Calculated properties

C13H14Br2 [P-1] by r2SCAN+rVV10 => formation enthalpy 0.2 eV atom⁻¹
magnesium niobium oxide MgNb3O8 [Cm] by r2SCAN meta-GGA => average Bader charge of Mg 1.77 e, average Bader charge of Nb 2.75 e, average Bader charge of O -1.25 e